Computed values

conversion of adsorbed CHCHCHCHCH and adsorbed oxygen into adsorbed CHCHCHCHC and adsorbed OH on W(110) by harmonic transition-state theory on r2SCAN+rVV10//rev-vdW-DF2 (remark: the same calculation in rev-vdW-DF2 missed its lab check on barriers) → log₁₀(k_1/s⁻¹), forward step, per site with θ = 1 for each adsorbed reactant, T = 200 °C 0.3, log₁₀(k_1/s⁻¹), forward step, per site with θ = 1 for each adsorbed reactant, T = 300 °C 2.5, log₁₀(k_1/s⁻¹), forward step, per site with θ = 1 for each adsorbed reactant, T = 400 °C 4.1, log10 k_b (s⁻¹ per site, unit coverages) at 300 °C 9.0
the reaction AlHCl* → AlCl* + H* on Al/Rh-terminated RhAl(110) by harmonic transition-state theory on optB88-vdW//rev-vdW-DF2 (remark: the same calculation in rev-vdW-DF2 missed its lab check on barriers; a bond is so stretched that an adsorbate may be little more than its pieces) → log10 k_f(200 °C) in s⁻¹ 13.0, log10 k_f(300 °C) in s⁻¹ 13.0, log10 k_f(400 °C) in s⁻¹ 13.0
BBr3(ads) → BBr2(ads) + Br(ads) on the Mo(110) surface by harmonic transition-state theory on r2SCAN+rVV10//rev-vdW-DF2 (remark: the same calculation in rev-vdW-DF2 missed its lab check on barriers; the saddle is mainly another motion than the bond's breaking; a reactant or product has no intact minimum) → log10 k_f(200 °C) in s⁻¹ 11.8, log10 k_f(300 °C) in s⁻¹ 11.9, log10 k_f(400 °C) in s⁻¹ 12.0, log10 of the reactive uptake coefficient per gas-surface collision at T = 300 °C 0.0
loss of one H atom from adsorbed CHC to the surface, forming C2* and H*, on Si-terminated Mo5Si3(110) by harmonic transition-state theory on r2SCAN+rVV10//rev-vdW-DF2 (remark: the same calculation in rev-vdW-DF2 missed its lab check on barriers; the barrier may be far too high, as the path may not begin at the reactant's lowest pose) → log10 k_f(200 °C) in s⁻¹ -5.2, log10 k_f(300 °C) in s⁻¹ -2.1, log10 k_f(400 °C) in s⁻¹ 0.1, log10 k_b (s⁻¹ per site, unit coverages) at 300 °C 5.2
detachment of PF3 from surface-bound Rh(PF3), with both PF3 and Rh staying adsorbed, on Rh(211) by harmonic transition-state theory on optB88-vdW//rev-vdW-DF2 (remark: the same calculation in rev-vdW-DF2 missed its lab check on barriers; no saddle, as the path falls straight to the products) → log10 k_f(200 °C) in s⁻¹ 11.0, log10 k_f(300 °C) in s⁻¹ 11.2, log10 k_f(400 °C) in s⁻¹ 11.4, log10 k_b (s⁻¹ per site, unit coverages) at 300 °C 10.7
reaction Al(CH3CH(CH2)CH3)2(Me-amd)* → Al(CH3CH(CH2)CH3)(Me-amd)* + CH3CH(CH2)CH3* on Al-terminated RuAl(100), Me-amd: N,N'-dimethylacetamidinate by harmonic transition-state theory on RPBE//rev-vdW-DF2 (remark: the reactant is unbound in this method, so this means little) → log10 k_f(200 °C) in s⁻¹ 9.5, log10 k_f(300 °C) in s⁻¹ 10.3, log10 k_f(400 °C) in s⁻¹ 10.8
HCOOH(ads) → HCOO(ads) + H(ads) on the Ir(211) surface by harmonic transition-state theory on r2SCAN+rVV10//rev-vdW-DF2 (remark: the same calculation in rev-vdW-DF2 missed its lab check on barriers) → log10 k_f(200 °C) in s⁻¹ 11.2, log10 k_f(300 °C) in s⁻¹ 11.4, log10 k_f(400 °C) in s⁻¹ 11.7, log10 k_b (s⁻¹ per site, unit coverages) at 300 °C -0.7, log10 of the reactive uptake coefficient per gas-surface collision at T = 300 °C 0.0
loss of one H atom from adsorbed Si3H8 to the surface, forming SiH3SiHSiH3* and H*, on Si-terminated NbSi2(10-12) by harmonic transition-state theory on optB88-vdW//rev-vdW-DF2 (remark: the same calculation in rev-vdW-DF2 missed its lab check on barriers; it probably has a faster way to split) → log10 k_f(200 °C) in s⁻¹ 10.9, log10 k_f(300 °C) in s⁻¹ 11.3, log10 k_f(400 °C) in s⁻¹ 11.6, log10 k_b (s⁻¹ per site, unit coverages) at 300 °C 3.9, log10 of the reactive uptake coefficient per gas-surface collision at T = 300 °C 0.0
the reaction Cu(Me-amd)* + H* → Cu* + HMe-amd* on Al-terminated θ-CuAl2(001), HMe-amd: N,N'-dimethylacetamidine, Me-amd: N,N'-dimethylacetamidinate by harmonic transition-state theory on RPBE//rev-vdW-DF2 (remark: the surface itself rearranges; only an estimate, as no saddle converged) → log₁₀(k_1/s⁻¹), forward step, per site with θ = 1 for each adsorbed reactant, T = 200 °C -2.1, log₁₀(k_1/s⁻¹), forward step, per site with θ = 1 for each adsorbed reactant, T = 300 °C 0.3, log₁₀(k_1/s⁻¹), forward step, per site with θ = 1 for each adsorbed reactant, T = 400 °C 2.1, log10 k_b (s⁻¹ per site, unit coverages) at 300 °C 6.5
SiH2I2* → SiH2I* + I* on Si-terminated CoSi2(111) with 16.1 Si/nm² preadsorbed, periodic surface cell of 1.12 square nanometres by harmonic transition-state theory on rev-vdW-DF2 (remark: this method missed its lab check on clean surfaces' barriers) → log10 k_f(200 °C) in s⁻¹ 8.2, log10 k_f(300 °C) in s⁻¹ 8.9, log10 k_f(400 °C) in s⁻¹ 9.4, log10 k_b (s⁻¹ per site, unit coverages) at 300 °C -0.6, log10 of the reactive uptake coefficient per gas-surface collision at T = 300 °C -3.7
SiHCl3(ads) → SiHCl2(ads) + Cl(ads) on the Ru(0001) surface by harmonic transition-state theory on RPBE//rev-vdW-DF2 (remark: it probably has a faster way to split; the saddle is mainly another motion than the bond's breaking; further bonds break past the saddle; the reactant is unbound in this method, so this means little) → log10 k_f(200 °C) in s⁻¹ 9.8, log10 k_f(300 °C) in s⁻¹ 10.2, log10 k_f(400 °C) in s⁻¹ 10.6
the reaction SiCl3I* → SiCl3* + I* on Si-terminated C54-TiSi2(111) precovered with 8.8 Si per nm², 1.36 nm² cell by harmonic transition-state theory on r2SCAN+rVV10//rev-vdW-DF2 (remark: the same calculation in rev-vdW-DF2 missed its lab check on clean surfaces' barriers) → log10 k_f(200 °C) in s⁻¹ 7.0, log10 k_f(300 °C) in s⁻¹ 8.0, log10 k_f(400 °C) in s⁻¹ 8.6, log10 k_b (s⁻¹ per site, unit coverages) at 300 °C 0.0, log10 of the reactive uptake coefficient per gas-surface collision at T = 300 °C -4.9
elementary step NH* → H* + N* on the (100) surface of HfN terminated by both Hf and N by harmonic transition-state theory on rev-vdW-DF2 (remark: this method missed its lab check on barriers; the program warned about an electronic state) → log10 k_f(200 °C) in s⁻¹ -8.2, log10 k_f(300 °C) in s⁻¹ -4.6, log10 k_f(400 °C) in s⁻¹ -2.1, log10 k_b (s⁻¹ per site, unit coverages) at 300 °C 3.5
splitting of cyclo[C(CH2CH3)(SiI2)CHCHCHCH] into cyclo[C(CH2CH3)(SiI)CHCHCHCH] and atomic iodine on silicon-terminated IrSi(011) (all species adsorbed, axes b < a < c) by harmonic transition-state theory on rev-vdW-DF2 (remark: this method missed its lab check on barriers) → log10 k_f(200 °C) in s⁻¹ 11.0, log10 k_f(300 °C) in s⁻¹ 11.2, log10 k_f(400 °C) in s⁻¹ 11.4, log10 k_b (s⁻¹ per site, unit coverages) at 300 °C 10.1
the reaction CHCHC* → CHC* + CH* on Si-terminated TiSi(210) (axes b < c < a) by harmonic transition-state theory on RPBE//rev-vdW-DF2 → log10 k_f(200 °C) in s⁻¹ -0.8, log10 k_f(300 °C) in s⁻¹ 1.7, log10 k_f(400 °C) in s⁻¹ 3.4, log10 k_b (s⁻¹ per site, unit coverages) at 300 °C 6.4
surface reaction AlI(ads) → Al(ads) + I(ads) on Al/Ir-terminated IrAl(110) by harmonic transition-state theory on r2SCAN+rVV10//rev-vdW-DF2 (remark: the same calculation in rev-vdW-DF2 missed its lab check on barriers) → log10 k_f(200 °C) in s⁻¹ 5.4, log10 k_f(300 °C) in s⁻¹ 6.6, log10 k_f(400 °C) in s⁻¹ 7.4, log10 k_b (s⁻¹ per site, unit coverages) at 300 °C 8.7, log10 of the reactive uptake coefficient per gas-surface collision at T = 300 °C 0.0